First-principles data

r2SCAN+D3(BJ)-ATM run on Rb2Li2ThO4 (C2/m), +2.25% biaxial strain in the (010) plane finished: strain energy per atom = 6.422 meV atom⁻¹, average in-plane stress (tensile positive) = 2.736 GPa
GGA-PBEsol run on In3AlAs2Sb2 (Pmm2), +1% uniaxial strain along [010] finished: strain energy per atom = 0.632 meV atom⁻¹, stress along the uniaxial loading direction (positive for tension) = 0.677 GPa
r²SCAN run on ZnWO4 (P2/c), -1% uniaxial strain along [010] finished: strain energy per atom = 0.523 meV atom⁻¹, stress along the uniaxial loading direction (positive for tension) = -1.543 GPa
TM run on Al4NPAs2 (P-42m), +2% biaxial strain in the (001) plane finished: strain energy per atom = 6.083 meV atom⁻¹, average in-plane stress (tensile positive) = 2.641 GPa
PET-OMAD-S (machine-learned potential) run on scheelite-type ScVO4 (I41/a), +2% biaxial strain in the (110) plane, other dimensions held finished: strain energy per atom = 8.494 meV atom⁻¹, average in-plane stress (tensile positive) = 6.308 GPa
r2SCAN+SOC run on Ba3PtO4 (I4/mmm), +1% biaxial strain in the (001) plane finished: strain energy per atom = 3.420 meV atom⁻¹, average in-plane stress (tensile positive) = 2.950 GPa
r²SCAN run on LaTiTaO6 (P-31c), +1% biaxial strain in the (0001) plane, other dimensions held finished: strain energy per atom = 3.544 meV atom⁻¹, average in-plane stress (tensile positive) = 4.107 GPa
HSEsol run on In2GaTe2Se (P-3m1), +1.5% biaxial strain in the (11-20) plane finished: strain energy per atom = 2.899 meV atom⁻¹, average in-plane stress (tensile positive) = 1.255 GPa
rVV10 run on In2ZrF6 (P-3m1), -1.2% biaxial strain in the (0001) plane finished: strain energy per atom = 0.717 meV atom⁻¹, average in-plane stress (tensile positive) = -0.549 GPa
GGA-PBEsol run on wolframite-type MgMoO4, -1.2% biaxial strain in the (001) plane finished: strain energy per atom = 2.402 meV atom⁻¹, average in-plane stress (tensile positive) = -2.993 GPa
BLYP run on Ca2In3GaTe8 (Pm), +1.2% biaxial strain in the (010) plane finished: strain energy per atom = 1.233 meV atom⁻¹, average in-plane stress (tensile positive) = 0.441 GPa
LDA run on 3R-GaSe, +1% uniaxial strain along [1-100] finished: strain energy per atom = 0.614 meV atom⁻¹, stress along the uniaxial loading direction (positive for tension) = 0.904 GPa
LDA run on MgHgZn2S4 (R3m), -2.4% biaxial strain in the (0001) plane finished: strain energy per atom = 9.494 meV atom⁻¹, average in-plane stress (tensile positive) = -3.054 GPa
PET-OMAD-S+D3(BJ) (machine-learned potential) run on cubic SrTiO3 (Pm-3m), +2.25% shear strain between [110] and [001] finished: strain energy per atom = 2.091 meV atom⁻¹, shearing stress = 2.587 GPa
r²SCAN run on orthorhombic BaTiO3, +1.5% shear strain between [010] and [001] finished: strain energy per atom = 0.171 meV atom⁻¹, shearing stress = 0.319 GPa
LDA run on cubic CaF2, +2.25% shear strain between [110] and [001] finished: strain energy per atom = 0.843 meV atom⁻¹, shearing stress = 0.865 GPa
GGA-PBEsol run on Rb4I3BrF4 (Amm2), +0.5% uniaxial strain along [001] finished: strain energy per atom = 0.113 meV atom⁻¹, stress along the uniaxial loading direction (positive for tension) = 0.247 GPa
Tersoff (force field) run on zinc-blende Si0.5Ge0.5, -1% biaxial strain in the (110) plane finished: strain energy per atom = 2.593 meV atom⁻¹, average in-plane stress (tensile positive) = -1.982 GPa
r2SCAN+SOC run on Bi2In2S5O (P1), -2.25% biaxial strain in the (010) plane, other dimensions held finished: strain energy per atom = 11.53 meV atom⁻¹, average in-plane stress (tensile positive) = -3.690 GPa
r²SCAN run on GaAlB2N4 (Cm), -2.4% biaxial strain in the (100) plane, other dimensions held finished: strain energy per atom = 21.94 meV atom⁻¹, average in-plane stress (tensile positive) = -17.97 GPa
r²SCAN run on SrCaCdAsSb (Cmc21), -1% uniaxial strain along [100] finished: strain energy per atom = 0.733 meV atom⁻¹, stress along the uniaxial loading direction (positive for tension) = -0.799 GPa
PET-OMAD-S (machine-learned potential) run on RbScTe2 (P63/mmc), +1.6% biaxial strain in the (0001) plane, other dimensions held finished: strain energy per atom = 3.674 meV atom⁻¹, average in-plane stress (tensile positive) = 1.087 GPa
LDA run on Sn3S2Se4 (P-3m1), +4.5% biaxial strain in the (0001) plane, other dimensions held finished: strain energy per atom = 40.47 meV atom⁻¹, average in-plane stress (tensile positive) = 5.393 GPa
PET-OMat-S (machine-learned potential) run on AgGaSe2 (P-4m2), +2.4% uniaxial strain along [110] finished: strain energy per atom = 1.334 meV atom⁻¹, stress along the uniaxial loading direction (positive for tension) = 0.717 GPa
PET-OMAD-S (machine-learned potential) run on ordered In0.5Ga0.5N (R3m), -1% biaxial strain in the (0001) plane finished: strain energy per atom = 2.635 meV atom⁻¹, average in-plane stress (tensile positive) = -3.119 GPa
PET-MAD-S 1.6 (machine-learned potential) run on cubic SnO2 (Pa-3), +0.5% uniaxial strain along [111] finished: strain energy per atom = 0.257 meV atom⁻¹, stress along the uniaxial loading direction (positive for tension) = 1.528 GPa
r²SCAN run on In2NP (P3m1), +1.5% biaxial strain in the (0001) plane, other dimensions held finished: strain energy per atom = 5.481 meV atom⁻¹, average in-plane stress (tensile positive) = 2.760 GPa
EAM (force field) run on MoSi2-type Ti2Pd (I4/mmm), -1.5% uniaxial strain along [100] finished: strain energy per atom = 0.184 meV atom⁻¹, stress along the uniaxial loading direction (positive for tension) = -0.226 GPa
r²SCAN run on Ag10InSn (C2/m), +3% biaxial strain in the (001) plane (remark: doubtful) finished: strain energy per atom = 3.333 meV atom⁻¹
MACE-MPA-0 (machine-learned potential) run on Pt2P3N (P21), -1.5% uniaxial strain along [010] finished: strain energy per atom = 1.969 meV atom⁻¹, stress along the uniaxial loading direction (positive for tension) = -2.940 GPa
PET-OMat-S (machine-learned potential) run on NaCaLuH6 (P-6), -1.5% biaxial strain in the (0001) plane, other dimensions held finished: strain energy per atom = 1.879 meV atom⁻¹, average in-plane stress (tensile positive) = -1.860 GPa
PET-MAD-S 1.6 (machine-learned potential) run on La6Cu2SiGeSe14 (P3), -3.6% uniaxial strain along [1-100] finished: strain energy per atom = 6.713 meV atom⁻¹, stress along the uniaxial loading direction (positive for tension) = -2.279 GPa